Simulation summary

InGa4As4Sb in Cm, (010) surface, 8.2 Å film | HISS | E_vac − E_CBM 3.68 eV
CaMgGe in Pnma, (100)-oriented surface, 11.1 Å thick film | r²SCAN+rVV10 | E_vac − E_CBM 1.81 eV
Zr2TiSe6 in P-31m, two-dimensional structure, layer count 2 | LDA | E_vac − E_CBM 5.52 eV
Ca2PF in Pmmn, (010)-oriented surface, 8.5 Å thick film | HSE12s | E_vac − E_CBM 1.65 eV
CsTeSe3 in P21/c, (001) surface, 19.6 Å film | LDA | E_vac − E_CBM 3.38 eV
BaCaHgBi2 in Cmc21, (110) surface, 9.4 Å film | HISS+SOC | E_vac − E_CBM 3.26 eV
Ac2SiBr2, two-dimensional structure | r2SCAN | E_vac − E_CBM 3.99 eV
CaMnCl6 in C2, two-dimensional structure, layer count 2 | BEEF-vdW | E_vac − E_CBM 6.56 eV